[r²SCAN] Rb2NaZnF6 in Fm-3m (remark: without LO-TO splitting): top zone-centre optical mode = 453 cm-1